{"formula": "WRu3", "sg": "I4/mmm", "case": "(100) surface, 7.6 Å film", "xc": "r²SCAN", "E_vac − EF [eV]": 4.71}
{"formula": "Ca3Rh(100) surface", "sg": "Pnma", "case": "7.6 Å film", "xc": "LDA", "E_vac − EF [eV]": 1.60}
{"formula": "Ta4Mn", "sg": "I4/m", "case": "(110) surface, 10.2 Å film", "xc": "MGGAC", "E_vac − EF [eV]": 4.24}
{"formula": "PdNi2Al3(101) surface", "sg": "P4/mmm", "case": "11.1 Å film", "xc": "HSE06", "E_vac − EF [eV]": 4.42}
{"formula": "Hf2TaSi2", "case": "film, in (100) orientation,, about 14 Å thick (on the ordered crystal's own axes)", "xc": "HSE06", "E_vac − EF [eV]": 3.97}
{"formula": "RhCu5Al6(010) surface", "sg": "Cmmm", "case": "12.6 Å film", "xc": "HSE06", "E_vac − EF [eV]": 4.69}
{"formula": "Zr6Ga2Al(10-10) surface", "sg": "P-62m", "case": "19.5 Å film", "xc": "HSEsol", "E_vac − EF [eV]": 3.67}
{"formula": "ScPt2In", "case": "film, in (110) orientation,, about 9 Å thick, with Mg for the outermost In", "xc": "HSE06", "E_vac − EF [eV]": 4.00}
{"formula": "Sn(110) surface", "sg": "Pa-3", "case": "6.4 Å film", "experiment": "Sn (white tin, I41/amd): work function 4.4 eV", "xc": "r²SCAN", "remark": "doubtful: the cells may differ in a second way, such as a distortion that only some of them made, so their differences needn't come from the stated change", "E_vac − EF [eV]": 4.31}
{"formula": "YPt3As", "sg": "I4mm", "case": "(100) surface, 10.0 Å film", "xc": "PBEsol", "E_vac − EF [eV]": 4.03}
{"formula": "MoNi2Al(110) surface", "sg": "P4/mmm", "case": "7.6 Å film", "xc": "LDA", "E_vac − EF [eV]": 4.77}
{"formula": "ScZrInGa", "sg": "P4mm", "case": "(110) surface, 4.3 Å film", "xc": "r²SCAN", "E_vac − EF [eV]": 3.66}
{"formula": "IrPdSi2", "sg": "Pmc21", "case": "(010) surface, 18.2 Å film", "xc": "MVS", "E_vac − EF [eV]": 4.31}
{"formula": "TeAsCl", "sg": "P3m1", "case": "sheet, 3 layers", "xc": "rVV10", "remark": "doubtful", "E_vac − EF [eV]": 3.57}
{"formula": "In2AsSb", "sg": "P4/nmm", "case": "(100) surface, 11.3 Å film", "xc": "r²SCAN", "E_vac − EF [eV]": 4.28}
{"formula": "CaMgIn(100) surface", "sg": "P4/nmm", "case": "13.4 Å film", "xc": "r²SCAN+SOC", "E_vac − EF [eV]": 3.26}
{"formula": "Ta8Zn(110) surface", "sg": "I4/mmm", "case": "13.6 Å film", "xc": "HSE06", "E_vac − EF [eV]": 5.05}
{"formula": "Rh2Ge", "case": "film, in (100) orientation,, about 11 Å thick, with Au for the outermost Rh", "xc": "HSEsol", "E_vac − EF [eV]": 4.55}
{"formula": "ZrIn3(100) surface", "sg": "I4/mmm", "case": "8.4 Å film", "xc": "r²SCAN", "E_vac − EF [eV]": 4.20}
{"formula": "Ti2Al3", "sg": "P4/m", "case": "(110) surface, 17.7 Å film", "xc": "HSE06", "E_vac − EF [eV]": 3.70}
{"formula": "Ba2CuZn(11-20) surface", "sg": "R3m", "case": "4.5 Å film", "xc": "HSE06", "E_vac − EF [eV]": 2.45}
{"formula": "ScTiNi", "sg": "Pnma", "case": "(001) surface, 14.7 Å film", "xc": "HISS", "E_vac − EF [eV]": 2.70}
{"formula": "FePt3(10-10) surface", "sg": "P6_3/mmc", "case": "9.5 Å film", "xc": "PBEsol", "E_vac − EF [eV]": 5.47}
{"formula": "Co2Ni7", "case": "film, in (11-20) orientation,, about 8 Å thick ({211} on the underlying cubic axes), with Cu for the outermost Ni", "xc": "PBEsol", "E_vac − EF [eV]": 4.82}